{"compound": "Ge2Ni3PdSi2", "space_group": "Pm", "system": "at p = 2.5 GPa", "method": "PBE", "density of states within about 0.2 eV of the Fermi level [states/eV per atom]": 0.276}
{"compound": "WN", "space_group": "P63mc", "method": "WC", "density of states within about 0.2 eV of the Fermi level [states/eV per atom]": 0.685, "mean Fermi velocity [10⁵ m/s]": 3.944}
{"compound": "CdHgZnTe3", "space_group": "P3m1", "method": "Stillinger-Weber (force field)", "bulk modulus [GPa]": 46}
{"compound": "MoReS4", "space_group": "R3m", "system": "at p = 3 GPa", "method": "PBE+D3(BJ)", "volume [Å³/atom]": 16.2}
{"compound": "GeSi7", "space_group": "Cm", "system": "at 1 GPa", "method": "PET-MAD-S 1.6 (machine-learned potential)", "lowest optical phonon at the zone centre (negative if imaginary) [cm⁻¹]": 101.5}
{"compound": "Co3Ir3Nb2", "space_group": "P-4m2", "method": "MACE-MPA-0 (machine-learned potential)", "bulk modulus [GPa]": 287}
{"compound": "ordered SnSe0.5Te0.5", "space_group": "R-3m", "system": "same cell size and shape as Pb2SeTe", "method": "PBE", "remark": "doubtful: the gap is so narrow that the bands may be crossed or inverted", "calculated smallest direct gap [eV]": 0.062}
{"compound": "MgO3Ti", "space_group": "Imma", "method": "PBEsol", "density [g/cm³]": 3.937, "mean distance to the nearest neighbour [Å]": 1.963, "lattice constant a [Å]": 5.388, "lattice constant b [Å]": 7.410, "lattice constant c [Å]": 5.078, "mean distance from the Mg site to its 5 nearest neighbours [Å]": 2.117, "measured": "MgO3Ti (hexagonal, R-3): density = 4 g/cm³ (approximate)"}